Simulation summary

Calculations on tetragonal PrPd₂Si₂ in I4/mmm, tetragonal with PBEsol+DMFT (remark: not the ground state) yield a largest long-lived d-shell local moment in the paramagnetic state of 0.000 Bohr magnetons and a largest instantaneous d-shell magnetic moment of 0.759 Bohr magnetons. Calculations on tetragonal Cu₃FeS₄ in I4̄2m, tetragonal with PBEsol+DMFT yield a largest long-lived d-shell local moment in the paramagnetic state of 1.695 Bohr magnetons and a largest instantaneous d-shell magnetic moment of 2.363 Bohr magnetons. With PBEsol+DMFT, we obtain for a substitutional scandium impurity at the zirconium site (Sc_Zr) in rhombohedral Zr₂VFe₃ in R3̄m, rhombohedral (1 in 8) a largest long-lived d-shell local moment in the paramagnetic state of 0.787 Bohr magnetons and a largest instantaneous d-shell magnetic moment of 1.984 Bohr magnetons. Calculations on tetragonal MnRu₃In₄Sn₄ in P4, tetragonal with PBEsol+DMFT yield a largest long-lived d-shell local moment in the paramagnetic state of 2.872 Bohr magnetons and a largest instantaneous d-shell magnetic moment of 3.175 Bohr magnetons.